transition-state theory on ωB97M-V//r²SCAN+rVV10 predicts that the reaction O-H* + MoO2Cl2 → O-MoO2Cl* + HCl at a full inhibitor layer of butylphosphonic acid (bound by BuPO3H2 + OH* → PC4H10O3* + H2O; 3.4 per nm²) on a-TiO2 with an OH site density of 4.1 sites/nm² (1.46 nm² cell, gas at 10 Pa) (remark: not checked against measurements; a higher saddle may lie on the way; an unconfirmed saddle; one patch of a glass that a learned potential made; with estimated vibrations) has a log10 of the rate constant of the reaction from the adsorbed state in s⁻¹ (400 °C) of -8.6.

transition-state theory on optB88-vdW//r²SCAN+rVV10 gives the reaction HfCp(NMe2)3 → Hf(C5H5)(NMe2)2* + NMe2* (HfCp(NMe2)3 = (cyclopentadienyl)tris(dimethylamido)hafnium) at a full inhibitor layer of acetic acid (bound by AcOH → C2H3O2* + ½ H2; 7.6 per nm²), less one molecule per cell, on bare Ru(0001) (1.57 nm² cell, gas at 10 Pa) (remark: not checked against measurements; from a constrained structure, not a true saddle; with estimated vibrations) a log10 of the rate constant of the reaction from the adsorbed state in s⁻¹ (250 °C) of -29.4.

transition-state theory on rev-vdW-DF2//r²SCAN+rVV10 predicts that the reaction BuSH → SBu* + H* (by S-H scission; BuSH = butanethiol) on Cu2O(100) with 5.6 bridging OH per nm² (a model of copper's native oxide) (1.43 nm² cell, gas at 10 Pa) (remark: this method missed its lab check on sticking probabilities; with estimated vibrations) has a log10 of the rate constant of the reaction from the adsorbed state in s⁻¹ (250 °C) of 7.0.

transition-state theory on rev-vdW-DF2//r²SCAN+rVV10 predicts that the reaction MoCl5 → MoCl4* + Cl* at a full inhibitor layer of (dimethylamino)trimethylsilane (bound by SiMe3(NMe2) + H* → SiC3H9* + C2H7N; 3.9 per nm²) on a-Ta2O5 with an OH site density of 4.7 sites/nm² (1.27 nm² cell, gas at 10 Pa) (remark: not checked against measurements; from a constrained structure, not a true saddle; includes a rearrangement of the surface; one patch of a glass that a learned potential made; the slab has a lower form; with estimated vibrations) has a log10 of the rate constant of the reaction from the adsorbed state in s⁻¹ (400 °C) of -12.7.

transition-state theory on optB88-vdW//r²SCAN+rVV10 gives the reaction Hf(NMe2)4 → Hf(NMe2)3* + NMe2* (Hf(NMe2)4 = tetrakis(dimethylamido)hafnium) at a full inhibitor layer of iodoethane (bound by EtI → C2H4* + I* + ½ H2; 2.7 per nm²) on clean tungsten (110) surface (1.48 nm² cell, gas at 10 Pa) (remark: not checked against measurements; from a constrained structure, not a true saddle; the inhibitors move aside, over an unknown barrier; the top may be a constrained point on the way into the layer; with estimated vibrations) a log10 of the rate constant of the reaction from the adsorbed state in s⁻¹ (250 °C) of 0.0.

transition-state theory on optB88-vdW//r²SCAN+rVV10 predicts that the reaction SiMe2(C2H4CF3)(NMe2) → SiMe2(C2H4CF3)* + NMe2* (SiMe2(C2H4CF3)(NMe2) = (dimethylamino)dimethyl(3,3,3-trifluoropropyl)silane) on a-Al2O3 with an OH site density of 7.2 sites/nm² (1.11 nm² cell, gas at 10 Pa) (remark: r2SCAN+rVV10 missed its lab check on sticking probabilities; crowded by its periodic images; one patch of a glass that a learned potential made; other bonds change too; the slab has a lower form; with estimated vibrations) has a log10 of the rate constant of the reaction from the adsorbed state in s⁻¹ (250 °C) of -3.5.

transition-state theory on HSE06-D3(BJ)//r²SCAN+rVV10 gives the reaction O-[C4H12NSi]* + MoO2Cl2 → O-MoOCl2(O[C4H12NSi])* at a full inhibitor layer of bis(dimethylamino)dimethylsilane (bound by SiMe2(NMe2)2 + H* → SiC4H12N* + C2H7N; 2.1 per nm²), less one molecule per cell, on amorphous SiO2 with 4.1 OH per nm² (1.45 nm² cell, gas at 10 Pa) (remark: not checked against measurements; from a constrained structure, not a true saddle; one patch of a glass that a learned potential made; the reference layer relaxed to a lower form; the slab has a lower form; with estimated vibrations) a log10 of the rate constant of the reaction from the adsorbed state in s⁻¹ (400 °C) of 0.2.

transition-state theory on rev-vdW-DF2//r²SCAN+rVV10 predicts that the reaction ethanedithiol → C2H5S2* + H* (by S-H scission; ethanedithiol = 1,2-ethanedithiol) on a-HfO2 with an OH site density of 6.7 sites/nm² (1.19 nm² cell, gas at 10 Pa) (remark: this method missed its lab check on sticking probabilities; one patch of a glass that a learned potential made; with estimated vibrations) has a log10 of the rate constant of the reaction from the adsorbed state in s⁻¹ (250 °C) of 10.1.